Calculated properties

Compound	Method	Remark	Energy of the singlet relative to the triplet [kJ/mol]
gaseous Mo(SiCl3)I3	ωB97M-V//ωB97X-D3(BJ)	the singlet is spin-contaminated, so the true gap may be twice this	36.8
gaseous Mo(HCOO)CpCl2	PBE0-D3(BJ)//ωB97X-D3(BJ)	the singlet is spin-contaminated, so the true gap may be twice this	27.6
gaseous Mo(SiH2Br)Br3	ωB97M-V//ωB97X-D3(BJ)	the singlet is spin-contaminated, so the true gap may be twice this	37.7
gaseous Mo(NH2)3Cl	PBE0-D3(BJ)//ωB97X-D3(BJ)	-	20.5